Relaxed structures from a DFT study of N on O's site near the interface of amorphous Al2O3 on amorphous InGa3Zn2O8

They can include metastable forms and reference structures, such as a clean host or a free molecule. Learned potentials proposed many of the starting structures, and made any amorphous part.

A periodic cell (Al104Ga60In20NO315Zn40, net moment 1 μB), relaxed in HSE06:
540
Lattice="11 11 0 -11 11 0 0 0 25.3497" pbc="T T T"
Ga -2.636 3.937 0.219
O -3.14 9.36 0.224
O 7.859 9.361 0.22
Ga -2.631 14.94 0.219
O 0.275 9.897 0.274
O 0.27 20.9 0.272
In 2.527 3.9 0.4
In 2.527 14.893 0.395
O -5.393 7.188 0.705
O 5.607 7.194 0.702
Zn -3.471 11.304 0.698
Zn 7.517 11.301 0.693
Zn -7.419 11.687 0.669
Zn 3.584 11.681 0.668
Ga -1.422 9.082 0.923
Ga -5.461 16.243 0.946
Ga 5.536 16.236 0.943
Ga -1.424 20.083 0.922
Ga 3.439 7.335 0.982
Ga 3.432 18.329 0.976
O -2.061 5.49 1.145
O 3.682 5.467 1.12
O -2.06 16.494 1.144
O 3.68 16.462 1.113
In -0.03 6.189 1.233
O 1.509 7.713 1.174
O -5.216 14.189 1.197
O 5.78 14.182 1.192
In -0.029 17.189 1.231
O 1.506 18.714 1.171
O -2.024 2.86 1.596
O -2.018 13.862 1.594
Zn -0.069 13.881 1.649
O 0.332 0.994 1.73
Zn -0.075 2.882 1.653
O -7.729 10.129 1.743
O 3.276 10.125 1.746
O 0.335 11.993 1.729
O -8.038 13.309 1.671
O 2.963 13.304 1.67
Zn -9.569 9.69 1.882
Zn 1.433 9.691 1.884
O -2.025 10.54 2.14
O 8.97 10.539 2.14
O -4.721 11.358 2.195
O 6.272 11.353 2.193
O 0.731 4.486 2.342
O -1.13 7.798 2.326
O 0.729 15.485 2.344
O -1.13 18.8 2.324
Ga -4.956 13.103 2.614
Ga 6.04 13.099 2.612
O -7.078 7.818 2.742
O -5.019 5.514 2.779
Zn -2.702 6.414 2.769
O 3.926 7.82 2.752
O -5.018 16.521 2.783
Zn -2.704 17.418 2.765
O -3.76 8.002 3.097
O 7.241 8.004 3.107
Ga -0.717 11.388 3.127
Ga 10.28 11.387 3.126
Zn -2.324 3.673 3.276
Ga -5.395 7.292 3.306
Ga 5.606 7.296 3.326
Zn -2.313 14.677 3.273
Ga -7.158 9.888 3.452
Ga 3.843 9.885 3.458
In -3.718 10.008 3.47
In 7.279 10.011 3.472
Ga -8.179 13.028 3.455
Ga 2.82 13.024 3.454
O 0.369 9.845 3.589
O 0.367 20.843 3.586
O 0.942 6.739 3.894
O 7.275 13.444 3.937
O -3.72 13.456 3.935
O 4.647 13.546 3.855
O -6.351 13.551 3.855
Zn -6.232 15.586 3.906
Zn 4.767 15.581 3.903
O 0.942 17.737 3.893
Ga -0.297 8.088 3.96
Ga -0.297 19.086 3.96
Ga 1.253 4.828 4.075
O -8.135 11.368 4.139
O 2.863 11.364 4.141
Ga 1.253 15.827 4.077
O -1.002 1.831 4.284
O -2.317 5.238 4.306
Zn 2.797 7.142 4.293
O -0.999 12.835 4.282
O -2.311 16.243 4.302
Zn 2.799 18.141 4.284
O -5.588 9.754 4.38
O 5.411 9.752 4.39
O 1.754 2.964 4.574
O 1.755 13.962 4.574
O 3.094 5.216 4.661
O 3.095 16.214 4.66
O -2.387 10.676 4.95
O -8.053 8.923 5.005
O 2.948 8.922 5.016
O 8.609 10.671 4.956
O -5.876 7.216 5.133
Zn -9.409 10.344 5.109
Zn 1.591 10.343 5.117
O 5.127 7.216 5.152
Ga -2.702 12.52 5.204
Ga 8.298 12.516 5.212
O -0.976 8.03 5.635
Ga -5.531 13.462 5.561
Ga 5.471 13.456 5.56
O -5.103 15.267 5.622
O 5.898 15.261 5.617
O -0.971 19.028 5.637
O 0.514 4.704 5.817
O 0.517 15.7 5.82
Zn -0.307 2.913 5.864
Zn -0.303 13.908 5.866
Ga -6.398 8.846 5.952
Ga 4.6 8.846 5.967
O -4.368 12.16 6.104
O 6.632 12.158 6.114
In -3.2 4.975 6.209
In -3.198 15.977 6.2
Zn 4.797 5.864 6.428
Zn 4.799 16.864 6.407
O -2.252 2.852 6.5
In 2.43 3.872 6.514
O -2.255 13.856 6.494
In 2.433 14.865 6.515
Zn -0.259 6.343 6.584
Zn -0.258 17.339 6.589
In -1.887 9.582 6.705
In 9.106 9.575 6.708
O 0.58 10.302 6.706
O 4.04 13.444 6.738
O -6.961 13.452 6.738
O 0.584 21.303 6.7
O -6.469 10.437 6.974
O 4.531 10.436 6.99
O -3.907 9.182 7.228
O 7.088 9.176 7.24
Ga -4.703 10.821 7.366
Ga 6.3 10.819 7.377
O 0.955 2.484 7.451
O -1.818 5.723 7.465
O 1.31 7.074 7.49
O 0.956 13.477 7.451
O -1.825 16.725 7.463
O 1.316 18.068 7.491
O -4.696 6.015 7.646
O 3.605 5.096 7.737
O 3.62 16.091 7.728
O -4.699 17.006 7.668
O -6.78 8.044 7.764
O 4.215 8.042 7.782
Ga 0.851 8.765 7.797
Zn -9.502 11.613 7.764
Zn 1.496 11.605 7.782
Ga 0.853 19.763 7.785
O -2.132 11.267 8.084
O 8.86 11.262 8.092
Ga -6.563 12.928 8.447
Ga 4.44 12.923 8.447
O -0.892 8.868 8.491
In -2.958 13.217 8.48
In 8.043 13.214 8.492
O -0.889 19.863 8.478
Ga -7.138 9.781 8.649
Zn 2.857 6.697 8.709
Ga 3.86 9.779 8.666
O -4.879 12.17 8.685
O 6.121 12.164 8.699
Zn 2.878 17.706 8.694
In -4.824 7.826 8.767
In 6.171 7.823 8.785
O -8.956 9.516 8.914
O 2.039 9.528 8.924
O -7.851 11.733 8.874
O 3.15 11.739 8.894
Ga 5.447 15.835 8.937
O -3.878 3.992 9.046
Ga -5.546 15.833 8.963
O -3.874 14.987 9.086
Ga 0.373 2.745 9.223
Zn -2.214 5.123 9.233
Ga 0.372 13.746 9.224
Zn -2.217 16.13 9.237
O -1.348 3.22 9.542
O -1.351 14.218 9.524
O -5.523 9.701 9.613
O 5.472 9.697 9.635
O 0.261 0.878 9.7
O 0.263 11.878 9.706
O -6.52 14.305 9.652
O 4.491 14.302 9.65
Ga -1.397 10.938 9.786
Ga 9.599 10.946 9.796
O 1.616 14.96 9.84
O 1.601 3.958 9.864
Ga -1.508 7.915 9.932
Ga -1.5 18.922 9.925
O -6.144 6.298 9.956
O 4.863 6.295 9.981
O -3.226 7.32 9.969
O -3.217 18.321 9.975
O -0.92 17.248 10.346
O -0.948 6.237 10.378
Zn -9.069 11.044 10.357
Zn 1.935 11.061 10.382
O 2.092 6.91 10.641
Zn -4.701 11.24 10.551
Zn 6.295 11.244 10.566
O -2.776 12.009 10.56
O 8.222 12.016 10.57
O 2.132 17.919 10.648
Ga 3.081 3.355 10.841
Ga 3.087 14.351 10.83
O -1.217 9.48 11.001
O -1.2 20.483 10.996
In 0.717 5.399 11.209
In 0.746 16.422 11.169
O -8.014 9.803 11.342
O 2.973 9.804 11.361
O -8.552 12.749 11.514
O 2.45 12.766 11.542
In -1.834 2.592 11.691
Zn -3.149 6.292 11.729
In -1.858 13.593 11.665
Zn -3.155 17.329 11.748
Ga 4.449 6.359 11.784
Ga 4.435 17.359 11.758
Ga 2.2 8.274 11.906
Ga 2.215 19.287 11.919
O -5.664 12.032 12.041
O -0.016 14.545 11.99
O 3.564 15.662 12.048
O -0.016 3.548 12.074
O -2.806 4.435 12.143
O 3.568 4.662 12.06
O 5.331 12.014 12.077
O -2.746 15.481 12.148
O -4.916 6.87 12.408
O 6.085 6.92 12.424
Zn -7.305 11.164 12.512
Zn 3.696 11.14 12.553
O -0.688 1.06 12.825
Ga 1.089 1.535 12.808
O -0.683 12.106 12.841
Ga 1.1 12.561 12.841
Ga -1.149 9.09 12.853
Ga -1.13 20.111 12.855
O 3.502 7.467 12.988
O -2.483 7.81 12.965
O 0.632 8.328 12.998
O 3.515 18.465 12.99
O -2.49 18.858 12.968
O 0.642 19.325 13.004
O 0.661 5.648 13.309
O 0.63 16.649 13.285
Ga 6.205 12.845 13.424
Ga -4.815 12.891 13.396
Ga -4.247 8.189 13.54
O -8.994 11.067 13.527
O 1.995 11.087 13.544
Ga 6.755 8.248 13.555
O -2.957 13.128 13.605
O 8.047 13.091 13.623
O -4.973 14.72 13.623
O 6.008 14.654 13.696
Al 0.07 15.059 13.706
Al -3.163 4.081 13.836
Al 0.147 4.061 13.839
O -4.409 9.978 13.765
O 6.578 10.04 13.801
Zn -6.849 15.146 13.799
Al -3.158 15.109 13.826
Zn 4.138 15.139 13.781
O 1.374 2.8 14.051
O 1.308 13.868 14.082
Al 0.717 7.07 14.282
Al 0.721 18.055 14.284
O -1.281 10.025 14.433
O 9.736 10.026 14.446
O -1.46 4.017 14.599
Ga 9.462 11.944 14.586
Ga -1.536 11.956 14.582
O -1.441 15.039 14.607
O -3.482 5.598 14.801
Al -7.231 7.494 14.834
Al 3.76 7.51 14.832
O -3.478 16.615 14.809
O 4.223 5.721 15.031
O 4.229 16.699 15.033
O -5.205 7.592 15.1
O 5.798 7.625 15.109
O -7.586 9.3 15.102
O 3.408 9.312 15.102
N -5.444 12.389 15.146
O 5.534 12.354 15.13
Al -8.939 10.485 15.162
Al 2.045 10.483 15.173
O 2.108 6.824 15.277
O -0.649 7.288 15.335
Al -4.461 10.777 15.299
Al 6.499 10.842 15.337
O 2.117 17.786 15.267
O -0.641 18.288 15.341
O 3.3 3.468 15.535
O 3.326 14.43 15.512
Al -5.098 5.777 15.635
Al -5.1 16.814 15.636
Al -2.206 6.492 15.737
Al 1.506 2.522 15.828
Al -2.204 17.505 15.753
O -0.421 1.909 15.883
O 0.835 4.303 15.894
Al 2.536 5.153 15.867
Al -1.02 9 15.941
O -2.904 11.384 15.905
O 8.092 11.377 15.92
O -0.435 12.914 15.889
Al 1.483 13.525 15.855
Al 2.584 16.128 15.893
Al -1.002 20.004 15.949
O 0.705 9.663 16.042
O 0.727 20.669 16.044
O -2.701 8.216 16.096
O -8.636 11.976 16.053
O 2.323 11.974 16.056
O 0.891 15.288 16.118
O -2.686 19.232 16.104
Al 4.827 13.695 16.175
Al -6.223 13.763 16.25
Al -1.124 3.575 16.385
Al -1.123 14.575 16.399
O -5.204 9.778 16.52
O 5.777 9.805 16.538
O 5.869 15.117 16.491
O -5.146 15.159 16.502
Al -6.874 9.359 16.742
Al -4.37 8.192 16.752
Al 6.646 8.227 16.754
Al 4.112 9.358 16.752
O -1.945 5.188 16.938
O -2.847 13.88 16.95
O -1.946 16.187 16.94
O -2.823 2.876 16.965
O -6.883 7.649 17.015
O 4.096 7.646 17.015
O -4.249 6.363 17.184
O -4.238 17.391 17.181
Al -3.61 4.42 17.368
Al -3.61 15.432 17.366
Al -2.962 12.22 17.477
Al 8.058 12.216 17.484
O 2.644 5.312 17.611
O -8.029 10.209 17.64
O 2.942 10.205 17.633
O 2.715 16.317 17.633
O 4.397 12.944 17.67
O -6.637 13.007 17.739
O 1.628 2.577 17.773
Al 1.193 9.628 17.776
O 1.629 13.538 17.813
Al 1.221 20.629 17.776
Al -8.233 12.036 17.937
Al 2.767 12.033 17.925
O -0.73 9.122 18.108
O -0.709 20.128 18.107
O -0.582 3.484 18.204
Al 2.933 6.981 18.153
O 1.478 7.966 18.241
O -0.61 14.469 18.218
Al 1.26 15.353 18.236
Al 2.96 17.986 18.161
O 1.498 18.965 18.235
Al 1.271 4.345 18.344
O -4.389 11.622 18.334
O 6.634 11.621 18.34
Al 0.022 1.817 18.534
O -4.073 8.527 18.476
O 6.936 8.542 18.483
O -1.555 11.826 18.48
O 9.468 11.826 18.478
O 0.211 5.742 18.602
O -9.998 11.226 18.578
O 0.97 11.205 18.601
Al 0.013 12.813 18.558
O 0.209 16.746 18.573
Al -3.659 6.83 18.944
Al -3.655 17.839 18.943
Al -1.444 5.069 18.959
Al -0.164 7.447 18.962
Al -1.437 16.069 18.957
Al -0.151 18.443 18.953
O -3.397 4.783 19.089
O -1.915 6.87 19.09
O -3.402 15.792 19.087
O -1.91 17.876 19.086
Al -5.777 12.556 19.245
Al 5.231 12.551 19.214
Al -1.447 10.262 19.341
Al 9.562 10.261 19.34
Al -4.531 10.065 19.389
Al 6.471 10.064 19.407
O -6.185 9.359 19.649
O 4.803 9.363 19.633
O -7.518 11.918 19.695
O 3.495 11.932 19.668
O 3.554 6.799 19.773
O 3.56 17.816 19.79
O 1.951 15.265 20.038
O 1.976 4.253 20.069
O -4.946 6.437 20.1
O 6.054 6.446 20.099
O -4.941 13.915 20.148
O 6.056 13.91 20.133
O 0.575 1.907 20.246
O -2.942 10.084 20.218
O 8.07 10.099 20.221
O 0.554 12.893 20.27
Al 1.069 11.149 20.486
Al -9.909 11.161 20.472
Al -4.762 15.704 20.529
Al 6.23 15.697 20.528
Al -5.997 7.835 20.638
Al 4.997 7.841 20.623
O -8.817 9.735 20.584
O 2.187 9.743 20.595
O -5.18 11.467 20.636
O 5.812 11.463 20.627
O -1.128 4.707 20.682
O 0.273 7.502 20.681
Al -7.14 10.446 20.689
Al 3.862 10.467 20.673
O -1.128 15.712 20.68
O 0.28 18.498 20.673
Al 3.033 5.5 20.82
O -0.477 10.325 20.779
Al 3.022 16.489 20.796
O -0.457 21.338 20.766
Al 1.4 3.041 21.245
Al 1.395 14.056 21.219
O 4.457 4.603 21.392
O 4.448 15.593 21.378
Al 0.132 5.833 21.533
Al 1.814 8.152 21.532
Al -4.329 12.821 21.491
Al 6.665 12.818 21.48
Al 0.141 16.828 21.528
Al 1.819 19.147 21.527
O -4.655 8.598 21.601
O 6.343 8.623 21.569
O 1.89 6.256 21.922
O -7.316 8.231 21.881
O 3.683 8.207 21.874
Al -3.298 9.58 21.883
Al 7.708 9.587 21.881
O 1.899 17.256 21.917
O -3.733 4.879 22.034
O -2.657 13.352 21.982
O 8.338 13.352 21.975
O -3.725 15.883 22.035
Al -2.046 4.22 22.146
Al -2.039 15.223 22.146
O 2.762 13.449 22.239
O -9.895 11.407 22.266
O 1.092 11.388 22.281
O -8.226 13.454 22.256
O 0.506 3.99 22.393
O 0.51 14.996 22.388
O -6.996 10.937 22.485
O 3.999 10.938 22.476
Al -0.289 10.173 22.593
Al 4.213 14.38 22.646
Al -0.278 21.184 22.58
O -1.817 9.059 22.718
Al -6.777 14.388 22.658
O -1.809 20.065 22.708
O -1.129 6.037 22.77
O -3.8 11.105 22.849
O 7.199 11.107 22.843
O 5.704 13.446 22.839
O -1.121 17.041 22.767
O -5.289 13.452 22.85
O 0.898 8.821 23.037
Al -8.429 11.829 23.04
Al 2.562 11.827 23.034
O 0.903 19.831 23.031
Al -4.353 5.775 23.438
O -5.919 6.409 23.415
O 5.089 6.41 23.42
Al -4.346 16.775 23.44
Al -1.674 7.477 23.545
Al -6.709 7.928 23.477
Al 4.29 7.924 23.475
Al -5.533 10.817 23.517
Al 5.464 10.817 23.506
Al -2.472 12.364 23.466
Al 8.528 12.366 23.461
Al -1.667 18.482 23.537
O -1.679 3.776 23.94
O -0.974 11.477 23.875
O 10.032 11.483 23.862
O -1.674 14.781 23.941
O -3.344 7.114 24.03
O -3.34 18.122 24.02
Al 0.086 3.974 24.064
O -5.537 9.156 24.138
O 5.465 9.154 24.123
Al 0.091 14.975 24.059
O -6.89 14.487 24.417
O 4.104 14.477 24.406
O 2.963 8.032 24.634
O 2.961 19.031 24.632
O -8.853 11.559 24.69
O 2.152 11.56 24.69
O -4.31 4.591 24.825
Al 1.127 8.392 24.778
Al -5.235 13.592 24.769
Al 5.762 13.589 24.761
O -4.304 15.596 24.829
Al 1.125 19.396 24.773
O -5.828 11.864 24.904
O 5.175 11.859 24.899
O -3.418 12.91 24.867
O 7.58 12.908 24.863
O 0.967 5.154 25.011
O -0.662 7.707 24.988
Al 6.649 8.195 25.044
O 0.969 16.152 25.012
O -0.662 18.711 24.983
O 0.559 2.6 25.065
Al -4.351 8.193 25.052
O 0.564 13.599 25.06
Al 0.437 0.756 25.214
Al 0.44 11.754 25.213
